We ran r²SCANh on Ag4 Ge2 Hg1 S7 (No. 9) and found that its calculated widest band gap in the vicinity of the Fermi level is 1.561 eV and its calculated energy gap between occupied and unoccupied states is 1.561 eV. We ran DFT-LDA on a silver-on-copper substitution (Ag_{Cu}) (site 1 of 2) in Al1 Cu2 In1 O4 (No. 51) (on 1 of 8 sublattice sites) and found that its calculated widest band gap in the vicinity of the Fermi level is 0.838 eV and its calculated energy gap between occupied and unoccupied states is 0.838 eV. When Mg25 Sn2 Te27 (No. 44) (intermediate defect pair) is calculated with MS0, the calculated widest band gap in the vicinity of the Fermi level is 1.585 eV and the calculated energy gap between occupied and unoccupied states is 1.585 eV. When a Rb atom occupying a K lattice site (next to 2 K and 7 Sb) in K1 Sb1 (P2_1/c, no. 14) (substituted fraction x = 1/16) is calculated with SCAN, the calculated widest band gap in the vicinity of the Fermi level is 0.861 eV and the calculated energy gap between occupied and unoccupied states is 0.861 eV. In the lab, undoped K1 Sb1 (P21/c) shows a band gap of 0.9 eV. We ran HISS on Ag6 O8 S1 Si1 (No. 141) (remark: doubtful) and found that its calculated widest band gap in the vicinity of the Fermi level is 1.501 eV. When Cd1 Se1 Te2 Zn2 (No. 21) is calculated with HSE06 hybrid DFT, the calculated widest band gap in the vicinity of the Fermi level is 0.755 eV and the calculated energy gap between occupied and unoccupied states is 0.755 eV. We ran HSE06 hybrid DFT on a silicon-on-arsenic substitution (Si_{As}) in Ag1 As1 Sn1 Te3 (No. 11) (12.5% Si doping) and found that its calculated widest band gap in the vicinity of the Fermi level is 0.367 eV and its calculated energy gap between occupied and unoccupied states is 0.000 eV. We ran HSEsol on an aluminum-on-tantalum substitution (Al_{Ta}) in O5 Ta2 (No. 59) (25% Al doping) and found that its calculated widest band gap in the vicinity of the Fermi level is 1.030 eV, its calculated energy gap between occupied and unoccupied states is 0.000 eV, its net spin magnetization integrated over the cell is 2 Bohr magnetons and its highest spin magnetic moment among all atomic sites is 0.861 Bohr magnetons. When undoped O5 Ta2 (phase not stated) is measured, the band gap is 4.0 eV. When a neutral lithium vacancy (Vac_{Li}) (site 1 of 3) in F5 Li3 O1 V1 (No. 1) (30-atom host supercell) is calculated with DD-RSH-CAM (remark: doubtful), the calculated widest band gap in the vicinity of the Fermi level is 5.457 eV. We ran HSE06 hybrid DFT on MgZnSn2As4 (I-4) and found that its calculated widest band gap in the vicinity of the Fermi level is 1.005 eV and its calculated energy gap between occupied and unoccupied states is 1.005 eV. When P substituting for O in Rb3WO3F3 (R3) (1 in 9) is calculated with HSE06 hybrid DFT (remark: doubtful), the calculated widest band gap in the vicinity of the Fermi level is 1.499 eV. When Cd4Se3Te (P3m1) is calculated with DD-PBE0, the calculated widest band gap in the vicinity of the Fermi level is 0.854 eV and the calculated energy gap between occupied and unoccupied states is 0.854 eV.